DFT results

| crystal | symmetry | method | result |
|---|---|---|---|
| LiCaPdF6 | P42nm, No. 102 | r2SCAN meta-GGA | energy above hull 69 meV/atom; cohesive energy 4.18 eV/atom; density 3.78 g/cm³ |
| AcAuSbH | P3m1, No. 156 | r2SCAN meta-GGA | energy above hull 0.0 meV/atom; cohesive energy 3.82 eV/atom; density 10.08 g/cm³; formation energy with spin-orbit coupling -0.869 eV/atom |